With HISS, we obtain for Al on In's site with added F near the interface of amorphous HfO2 on amorphous In2O3 (3.0 Å into the amorphous In2O3 from interface 1) (remark: one site in one model; a metastable level in HSE06; includes a wider rearrangement of the stack; the same calculation in HSE06 missed its lab check) a Fermi level above the amorphous In2O3 VBM at which charge states 0 and -1 have equal formation energy of 1.33 eV.